cubic ordered InSb0.25As0.75 (P-43m) | hybrid DFT (HSE06) (remark: doubtful: it includes the strain energy of another functional's geometry) | alloy formation enthalpy from the F-43m parent compounds InAs and InSb: 19.82 meV per atom